Calculated properties

## Mn₂Sr₂OS₂F₂ (I4/mmm)
SevenNet-l3i5 (machine-learned potential) results
lowest zone-center optical phonon frequency (negative if imaginary): -77.21 1/cm

## PbSnCu₄Se₆ (Cm)
r²SCAN results
volume per atom: 23.8 Å³ per atom

## CuAl2-type FeGe₂
MACE-MPA-0 (machine-learned potential) results
volume per atom: 14.6 Å³ per atom

## GaMnP₂O₈ (C2)
r²SCAN results
lowest zone-center optical phonon frequency (negative if imaginary): 85.41 1/cm